First-principles data

PBEsol on HSE06 geometries predicts that Ni replacing Si in zinc-blende SiGe (an ordered alloy, charge +1, spin 1/2, about C3v symmetry, nucleus: Ni with 4 Ge at 2.31 to 2.35 Å, part of the defect and with the most spin) (remark: not checked against measurements; sensitive to the k-mesh; rough, as it's sensitive to the k-mesh) has a NQCC of ⁶¹Ni of -20.8 MHz.
DD-PBE0 on HSE06 geometries predicts that Ni replacing Sn in rutile SnO2 (charge +1, spin 1/2, about C2v symmetry, nucleus: Ni with 6 O at 1.85 to 1.93 Å, part of the defect, 1.93 Å from the atom with the most spin) (remark: not checked against measurements) has a NQCC of ⁶¹Ni of -10.1 MHz.